First-principles data

Co21Sn2B6 (Fm-3m), dilute Hf solute by DFT (r2SCAN) => enthalpy of dissolution per Hf atom -2.05 eV, enthalpy of dissolution per Hf atom at saturation 0.01 eV, Hf impurity relaxation volume Ω_rel 1.3 Å^3
BaBiO(BO₃) (Pna2₁) by DFT (r2SCAN) => modulus of elasticity in shear 30 GPa, modulus of elasticity 76 GPa
MgCrN2 (R-3m) by r2SCAN+rVV10 => net magnetic moment μ 0.5 μ_B/atom
Sb₂OSe₂ (C2/m) by the study of doping limits (r2SCAN+rVV10, against HSE06's band edges) => E_CBM − E_pin for n-type doping -0.05 eV, p-type doping limit relative to the valence band maximum 0.61 eV
Y-Pd-In compound YPdIn (P-62m), NSP calculation by DFT (r2SCAN) => ΔHf -0.9 eV per atom
BaGd₂Si₃O₁₀ (P2₁/m) by r2SCAN+U, at the ground state's structure => estimated energy of the trivalent cerium 5d state below the bottom of the conduction band 0.61 eV
tetragonal Pt₂Si by r2SCAN+rVV10 => calculated electronic band gap 0.0 eV
BiGaSe₃ (bismuth gallium selenide) (Pm) by HSE06+D3 => ΔHf -0.5 eV per atom
spinel ZnGa2O4 (Fd-3m), (311) surface by r2SCAN+U (remark: may be polar) => surface energy 1.6 J m-2
SrRh2Zn9 (I41/amd) by hybrid DFT (HSE06) => calculated electronic band gap 0.0 eV
In₅As₃Se₃ (Pmm2) by r2SCAN+rVV10 => calculated electronic band gap 0.4 eV
La₂CoO₄ (lanthanum cobalt oxide) (P4₂/ncm) by r2SCAN+U => mass density 6.81 g cm⁻³, decomposition energy (negative if stable) 12 meV atom⁻¹
Bi₂Si₂O₇ (C2/m) by DFT (r2SCAN) => mass density 6.38 g cm⁻³, decomposition energy (negative if stable) 53 meV atom⁻¹, cohesive energy 5.31 eV per atom
BaB₄S₇ (Pmn2₁) by DFT (r2SCAN) => mass density 3.35 g cm⁻³, decomposition energy (negative if stable) 15 meV atom⁻¹, cohesive energy 4.82 eV per atom
Rb₂PdSe₂ (rubidium palladium selenide) (Immm) by G₀W₀@r2SCAN (with r2SCAN's spin-orbit coupling added) => calculated min. direct gap (G0W0, incl. SOC) 2.64 eV, calculated difference between the direct and fundamental band gaps (G0W0+SOC) 0.49 eV
Sr₈Mn₁₅CdSb₁₆ (strontium manganese cadmium antimonide) (Cm) by r2SCAN+rVV10 => mean atomic volume 28 Å³/atom
AgH₇C₅O₂ (P2₁/c) by r2SCAN+rVV10 => ΔHf -0.3 eV per atom
Ni-Zn compound NiZn₅ (P-62m) by DFT (r2SCAN) => ΔHf -0.1 eV per atom
Zn₁₆SnGe₈Si₇N₃₂ (P1) by r2SCANh => ΔHf -0.6 eV per atom
Tl₁₆Hg₇PtTe₁₆ (thallium mercury platinum telluride) (P1) by hybrid DFT (HSE06) => calculated electronic band gap 0.4 eV
LaGeS₃ (P2₁/c) by DFT (r2SCAN) => net magnetic moment μ 0.0 μ_B/atom
SrPt₂As₂ (strontium platinum arsenide) (P2₁/c) by DFT (r2SCAN) => mass density 10.41 g cm⁻³, decomposition energy (negative if stable) 65 meV atom⁻¹, cohesive energy 4.63 eV per atom, density of states at the Fermi level 0.56 per eV per atom
PbGe₂I₆ (R-3m) by r2SCAN+rVV10 => mass density 5.47 g cm⁻³, decomposition energy (negative if stable) 12 meV atom⁻¹, cohesive energy 2.65 eV per atom
YHfN₂ (yttrium hafnium nitride) (R-3m), neutral Va_{N} defect by DFT (r2SCAN) => change in total supercell magnetisation on introducing a vacancy 0.00 μB